Calculated properties

compound  space group  system  method  remark  result
gamma-GaSe  #160  F_Se defect, 3a site, fractional coordinates 0, 0, 0.29, growth limit where the defect forms most readily  r²SCAN+rVV10 with HSE06 band edges  -  energy of formation for net charge +1 with the electron chemical potential at the VBM 1.03 eV; energy of formation for net charge 0 with the electron chemical potential at the VBM 1.77 eV; energy of formation for net charge -1 with the electron chemical potential at the VBM 2.57 eV; energy of formation for net charge -2 with the electron chemical potential at the VBM 4.82 eV; energy of formation for net charge -3 with the electron chemical potential at the VBM 6.43 eV
GeS  #11  Li_Ge defect  HSE06  The perfect crystal gains by a distortion that a defect or a carrier set off in another calculation, so it is probably unstable at 0 K, and these numbers are for the undistorted form  trap level Et − Ev (−/0) 0.00 eV; trap depth Ec − Et (−/0) 0.47 eV